* the reaction Ta(CH3OH)(CH3O)2N* → Ta(CH3O)2N* + CH3OH* on N-terminated ε-TaN(10-11): rev-vdW-DF2 (remark: the barrier may be too low, as DFT didn't follow the whole path) stretched Ta-O bond length in the TS geometry (bond breaking) 3.16 angstrom, imaginary frequency of the transition state (magnitude, rigid slab) 48 cm⁻¹, transition-state net Bader charge of the adsorbate -0.38 e, ZPE difference between transition state and initial state -0.04 eV